First-principles data

1. orthorhombic NbRhP (niobium rhodium phosphide) (space group No. 62): r2SCAN formation energy -1.0 eV/atom
2. tetragonal Rh2WO6 (rhodium tungsten oxide) (space group No. 136), Cu interstitial: r2SCAN Cu binding energy (one added atom) -2.33 eV, change in cell volume induced by one extra copper atom 10.0 Å^3, change in total magnetization of the cell upon insertion of one Cu atom 0.00 μ_B
3. Sr2SBr2 (space group P-3m1), (0001) surface: r2SCAN+rVV10 E_surf 0.1 J m⁻²
4. RaNi2Zn (space group Pmma): r2SCAN (remark: the magnetic order is undecided) magnetic moment per atom 0.0 μB/atom